Computed values

With r2SCAN, we obtain for Mg₃Zn₃Se₅O (space group No. 155) a formation enthalpy of -1.10 eV per atom.
Calculations on the Pb_Al defect (next to 6 Al, 3 Hf and 3 Nb) in Hf₃NbAl₂C₂ (space group No. 156) (on 1 of 8 sublattice sites) with AM05 (remark: doubtful: it includes the strain energy of another functional's geometry) yield a ΔE_sub of 0.27 eV.
With HSE06, we obtain for a neutral C vacancy (site 1 of 4) in TiSi5C6 (space group R3) (48-atom cell) a computed highest occupied to lowest unoccupied eigenvalue gap of 1.147 eV.
Calculations on the Ni_Pd defect (next to 4 Cu, 5 Pd and 3 Y) in Y₂Pd₅Cu₅ (space group No. 47) (on 1 of 10 sublattice sites) with PET-OMat-S (machine-learned potential) yield a ΔE_sub of 0.60 eV.
Calculations on the (11-20) surface of SrCuGe (space group No. 194) (6.2-Å-thick slab) with HSE06 yield a computed band gap of 0.00 eV.
Calculations on the (110) surface of V₅WRu₄ (space group No. 123) (6.3-Å-thick slab) with r2SCAN+SOC (remark: doubtful: it includes the strain energy of another functional's geometry) yield a surface energy of 2.77 J m⁻².
With PBEsol+DMFT, we obtain for FeMn₄CoPt₄ (space group No. 38) a largest lasting magnetic moment of any d shell in the paramagnetic regime of 3.809 μB and a max. instantaneous d moment of 3.929 μB.
With MACE-MPA-0 (machine-learned potential), we obtain for the (311) surface of cuprite cuprous oxide (5.1-Å-thick slab) a surface energy of 0.58 J m⁻².
With SevenNet-0 (machine-learned potential), we obtain for Nb₆FeAs₂ (space group No. 189) a bulk modulus of 174 GPa.
Calculations on the Ca_Ba defect in Ba₂SrHf₂O₇ (space group No. 139) (on 1 of 4 sublattice sites) with HSE06 (remark: doubtful: it includes the strain energy of another functional's geometry) yield a ΔE_sub of 0.52 eV.
With HSE06, we obtain for the (100) surface of Ti₂NbCN₂ (space group No. 107) (6.1-Å-thick slab) (remark: doubtful: it includes the strain energy of another functional's geometry) a surface energy of 3.07 J m⁻².
With PBEsol, we obtain for the Na_Sr defect in cubic strontium ferrate(IV) (on 1 of 7 sublattice sites) an a-axis lattice constant of 3.769 Å, a mean distance between the dopant and its 12 nearest neighbours of 2.684 Å and a relative change in volume per atom of -1.120 %.